DFT results

LaPtGa (P$\bar{6}$m2) | r2SCAN meta-GGA | Im ε$_{inter}$ at ħω = 0.5 eV 30 | Im ε$_{inter}$ at ħω = 0.75 eV 53 | Im ε$_{inter}$ at ħω = 1 eV 59 | Im ε$_{inter}$ at ħω = 1.25 eV 20 | Im ε$_{inter}$ at ħω = 1.5 eV 17 | Im ε$_{inter}$ at ħω = 2 eV 11